HSEsol gives the (100) CuBiSF₂ surface (Cmcm, no. 63) (7.7 Å thick film) a calculated smallest direct gap of 3.399 eV. GGA-PBEsol gives Sr₂ZnPAs (P2₁/m, no. 11) a calculated band gap of 0.45 eV. vdW-DF-cx predicts that a cobalt-on-platinum substitution (Co(Pt)) in A15 Mo₃Pt (Pm3̄n, no. 223) (1 of 8 replaced) has a density of states within about 0.4 eV of the Fermi level of 1.055 states/eV per atom, a spin polarisation near the Fermi level of -4.09 %, a net spin moment of the cell of 1.262 μB and a largest spin moment on one atom of 0.922 μB. PET-OMat-S (machine-learned potential) predicts that BaSrNiH₄ (barium strontium nickel hydride) (Cmcm, no. 63) has a formation energy of -0.37 eV/atom. SG4 gives the (100) surface plane of Sr-Mg-Zn compound Sr₃Mg₂Zn₇ (C2/m, no. 12) (9.3 Å thick film) (remark: doubtful: it includes the strain energy of another functional's geometry) a surface energy of 0.77 J/m2. LDA predicts that the (010) surface plane of Rb₂AgCl₇ (rubidium silver chloride) (C2/m, no. 12) (10.3 Å thick film) has a calculated band gap of 0.51 eV. LDA predicts that the (110) Sc₃BC₃ surface (P4/mmm, no. 123) (4.7 Å thick film) has a density of states within about 0.2 eV of the Fermi level of 0.133 states/eV per atom. HSE gives the neutral cadmium vacancy (V(Cd)) (site 4 of 4) in Cd₄ZnSSe₄ (R3m, no. 160) (30-atom cell, chemical potentials of the pure elements) (remark: doubtful: it includes the strain energy of another functional's geometry) a formation energy of 4.69 eV.